First-principles data

| compound | symmetry | system | functional | remark | result |
|---|---|---|---|---|---|
| phosphorus-containing Σ = 3 (112)[1-10] symmetrical tilt boundary in face-centred cubic Rh | - | interstitial dopant, areal concentration 2.83×10¹⁸ m⁻² | LAK + Landauer transport | the same calculation in r2SCAN missed its lab check on pure metals' clean boundaries; may not be converged | specific resistance added to the clean boundary's -0.002 fΩ m²; specific resistance 0.346 fΩ m²; mean electron reflection probability 44.6 %; Landauer conductance per area 1.290 ×10¹⁵ S/m² |
| tantalum(IV) carbide | Fm-3m | point defect Ru_{Ta}, Δμ_i ≤ 0 and vacancy E_f ≥ 0 as the only bounds on the rich limits, no limits from other compounds | r²SCAN | not checked against measurements | solution energy (Ta-rich, Ru from bulk Ru) 2.30 eV; solution energy (C-rich, Ru from bulk Ru) 1.67 eV |
| the gas-phase ligand exchange In(CH3)3 + SiH2Cl2 → InH(CH3)2 + SiHCl2CH3 | - | - | CCSD(T)//ωB97X-D3(BJ) | not checked against measurements; its basis overbinds saddles with such heavy atoms, so the barrier is probably too low | activation enthalpy at 298 K (from separated reactants, singlet path) 76.8 kJ/mol |
| 3-atom Ru cluster on TiN(111), with a full layer of O in the places of the next N, and H on one O in three | - | minimum-energy surface-parallel geometry | r2SCAN+rVV10 | its magnetic state differs between methods; an idealized termination | shortest Ru-Ru distance within the cluster 2.42 Å; shortest distance to a surface O atom 2.36 Å; net Bader charge on the cluster 0.80 e; net Hirshfeld spin moment on the cluster 8.5 μB; adhesion energy against the free cluster frozen in this shape (positive if bound) 2.08 eV |
| amorphous Si4O5N2 | - | one triplet O2 molecule, at one cell's lowest site, centred 2.69 Å from the nearest atom of the undisturbed glass, closest contact O to O 2.77 Å, at rest | r2SCAN+rVV10 | a learned potential made the glass; the search can miss sites where the gas takes an electron or reacts | harmonic wavenumber of the guest with the glass held still (highest mode) 1630 cm-1; harmonic wavenumber of the guest with the glass held still (2nd highest mode) 180 cm-1; harmonic wavenumber of the guest with the glass held still (3rd highest mode) 170 cm-1; harmonic wavenumber of the guest with the glass held still (4th highest mode) 100 cm-1; harmonic wavenumber of the guest with the glass held still (5th highest mode) 90 cm-1; harmonic wavenumber of the guest with the glass held still (6th highest mode) 40 cm-1 |
| near-interface Ge dangling bond with three Ge back-bonds at Al2O3/Ge(001) | - | 0.7 Å into the Ge from interface 1, the upper (001) face of Ge against Al2O3, total charge 0, reaction: among the atoms of Ge• + HF, a step that breaks Ge-Ge and O-H and forms Ge-H and Ge-O | r²SCAN | one path at one site in one model; a more direct path may be much lower; not checked against measurements | forward barrier 1.71 eV |
| tungsten silicide | I4/mmm | C randomly substituted for Si, 3.2 defects per 100 lattice sites, i.e. 5% of the Si sublattice | LDA on PBEsol geometries | many defects may have changed form on relaxing | density of states at the Fermi level 0.15 states/(eV atom) |
| BaPb3 | R-3m | r2SCAN structure | HSE06 + Boltzmann transport with a constant mean free path | the same calculation in r2SCAN missed its lab check; so anisotropic that a polycrystal's value can lie far from the mean | apparent carrier density from the size of the mean Hall coefficient at 295 K 1.23 ×10²² cm⁻³; Hall mobility at 295 K per nm of mean free path 2.35 cm²/(V s) |
| Hf2Si2O5N2 (amorphous) | - | reaction Si-O + H2O → Si-OH + H-O of one molecule with one Si-O bond, at one 1.62 Å bond selected for low transition-state and product energies, attacked Si coordinated by 3 O and 1 N, leaving O by 2 Si, Si–O–Si angle 132° | rev-vdW-DF2 on r2SCAN+rVV10 geometries | not checked against measurements; a learned potential made the glass; other bonds change too; the search is unsure in glasses with a metal; includes a lasting rearrangement of the glass | energy of the molecule beside the bond before it reacts (relative to the free gas and the empty glass) -1.15 eV |
| I in place of one Mo atom 2.3 Å below the Mo/Si-terminated tetragonal MoSi2(110) surface | - | I relaxes off the site | rev-vdW-DF2 | a host atom moved far off its site; metastable, as a structure with a displaced host atom lies over 1 eV lower | height of I above the clean surface's top atoms -0.88 Å; displacement of I from the lattice site 1.42 Å; distance from I to the nearest Mo 2.59 Å; distance from I to the nearest Si 2.78 Å; Bader charge of I -0.26 e; largest displacement of a host atom 1.44 Å |
| wurtzite AlN containing 16.7 at.% dysprosium relative to total cations | - | σ = 0, Al40Dy8N48 SQS (one configuration), homogeneous P reversal, wurtzite → h-BN-like → inverted wurtzite | HSE06 on r2SCAN+rVV10 geometries | not checked against measurements | switching barrier 247.2 meV per formula unit |
| 1T-HfS2 | P-3m1 | interstitial Li | DD-RSH-CAM | a lower state may be missing; this method missed its lab check | highest stable charge 1 e; lowest stable charge 0.00 e |
| SH-for-N substitution in a suspended h-BN monolayer | - | - | HSE | a lower bound, as the guest's own compounds aren't counted; not checked against measurements | formation energy when neutral (B-rich, with S from α-S and H from H2 gas) 0.62 eV; formation energy when neutral (N-rich, with S from α-S and H from H2 gas) 3.28 eV |
| 4H-SiC | P63mc | V on Si's site, 4H polytype, quasi-cubic (k) Si site, charge +1, no free-carrier scattering, averaged over directions | PBEsol (partly with r2SCAN force constants) + T-matrix and Boltzmann transport | the same calculation in r2SCAN missed its lab check on dopants that give free carriers; the defect's scattering is probably a little low; from a small supercell, whose images affect the defect strongly | threshold defect concentration (lowering the lattice thermal conductivity at 300 K by 10%) 8.1e+18 cm⁻³; threshold defect concentration (lowering the lattice thermal conductivity at 300 K by 50%) 1.4e+20 cm⁻³ |
| gaseous SiHClBr | - | name: bromochlorosilyl radical | PBE0-D3(BJ)//ωB97X-D3(BJ) | not checked against measurements | vertical ionization energy 8.84 eV; vertical electron affinity 1.47 eV; adiabatic electron affinity 2.33 eV; anion vertical detachment energy 3.02 eV |
| reaction CF3CF2CHF2(g) + e⁻ → CHF2CF2⁺(g) + CF3⁻(g) + e⁻ | - | parent molecule: 1,1,1,2,2,3,3-heptafluoropropane | r2SCAN-D4//ωB97X-D3(BJ) | not checked against measurements | thermochemical threshold energy at 0 K 11.11 eV |